formula	space group	case	functional	surface formation energy [J/m²]
tetragonal dicopper antimonide (Cu2Sb)	No. 129	(100)-oriented surface, 10.1 Å thick	DFT (PBE)	0.75
NiAs-type IrSn	-	(10-10)-oriented surface, 10.4 Å thick	PET-OMat-S (machine-learned potential)	1.10